First-principles data

| compound | symmetry | method | density of states N(E) averaged over approximately EF ± 0.4 eV [states/eV per atom] |
|---|---|---|---|
| Au3Ag2In3 | C2/m | OFR2 | 0.308 |